Calculated properties

compound & space group & method & result \\
\hline
CaTa$_2$O(P$_4$O$_{13}$)(P$_2$O$_7$) & No. 12 & r²SCAN & calculated minimum direct band gap 3.72 eV; calculated E$_g$ (with SOC) 3.68 eV \\
Na$_2$Cu$_2$Si$_4$O$_{11}$ & No. 2 & r2SCAN+U & calculated minimum direct band gap 2.94 eV \\